When gaseous Sb(SiH3)2 (name: bis(silyl)antimony) is calculated with ωB97M-V//ωB97X-D3(BJ), the Sb 5p share of the orbital emptied by vertical ionization is 90 %, the H 1s share of the orbital emptied by vertical ionization is 8 % and the root-mean-square radius of the orbital emptied by vertical ionization is 1.8 Å.

When gaseous SbMe2 (name: dimethylantimony) is calculated with ωB97M-V//ωB97X-D3(BJ), the Sb 5p share of the orbital emptied by vertical ionization is 94 %, the H 1s share of the orbital emptied by vertical ionization is 5 % and the root-mean-square radius of the orbital emptied by vertical ionization is 1.7 Å.

We ran ωB97M-V//ωB97X-D3(BJ) on gaseous SbEt (name: ethylantimony) and found that its Sb 5p share of the orbital emptied by vertical ionization is 96 % and its root-mean-square radius of the orbital emptied by vertical ionization is 1.7 Å.

We ran ωB97M-V//ωB97X-D3(BJ) on gaseous Sb(CF3) (name: (trifluoromethyl)antimony) and found that its Sb 5p share of the orbital emptied by vertical ionization is 95 % and its root-mean-square radius of the orbital emptied by vertical ionization is 1.6 Å.